formula; space group; case; method; remark; C 1s BE shift referenced to the C_i defect with charge +4 [eV]
monoclinic HfO2; P21/c; C on O's site next to Mg on Hf's site, charge -2, on the O site with 3 Hf at 2.04 to 2.14 Å, atom: C with 1 O at 1.59 Å and 3 Hf at 2.15 to 2.33 Å, part of the defect; PBEsol ΔSCF on r²SCAN geometries; such values missed their lab check; -9.51